Calculated properties

Formula, Space group, Method, Remark, Result, experimental value
CuHg2InSe4, I-42m, HSE06 hybrid DFT, -, calculated smallest direct gap 0.25 eV; calculated band gap with SOC 0.15 eV, -
KNdZnTe3, Cmcm, HSE06 hybrid DFT, 4f levels left out, calculated smallest direct gap 2.09 eV, -
Ag2GeTeSe2, Cmc21, HSE06+D3, -, calculated smallest direct gap 1.07 eV; ρ 6.03 g/cm³; energy above the convex hull of competing phases 57 meV/atom, -
Mg5(AsO4)3F, P63/m, HSE06 hybrid DFT, -, calculated smallest direct gap 5.75 eV, -
monoclinic TiW2O8, "C2/c, monoclinic", HSE06 hybrid DFT, -, calculated smallest direct gap 3.98 eV, -
MgCd4O5, I-4, HSE06 hybrid DFT, -, calculated smallest direct gap 1.64 eV, -
rhombohedral Ge2TeSe, "R-3m, rhombohedral", HSE06 hybrid DFT, -, calculated smallest direct gap 0.53 eV, -
monoclinic InAsS4, "P2/m, monoclinic", HSE06 hybrid DFT, -, calculated smallest direct gap 0.65 eV, -
Ag2ZnSnS4, I-42m, HSEsol, -, calculated smallest direct gap 1.30 eV; calculated band gap with SOC 1.29 eV; ρ 4.91 g/cm³; energy above the convex hull of competing phases 19 meV/atom, "Ag2ZnSnS4 (pirquitasite, I-4): density 4.822 g/cm³ (X-ray density, natural mineral)"
tetragonal SnGe2Si, "I-42d, tetragonal", HSE06 hybrid DFT, -, calculated smallest direct gap 1.05 eV, -
tetragonal tricalcium aluminate (Ca3Al2O6), "I4/mmm, tetragonal", PBE0, -, calculated smallest direct gap 5.15 eV; ρ 3.56 g/cm³; energy above the convex hull of competing phases 52 meV/atom, "Ca3Al2O6 (cubic, Pa-3): density 3.038 g/cm³ (298 K)"
triclinic Au4Mo5O17, "P-1, triclinic", HSE06 hybrid DFT, -, calculated smallest direct gap 2.79 eV; ρ 4.19 g/cm³; energy above the convex hull of competing phases 98 meV/atom, -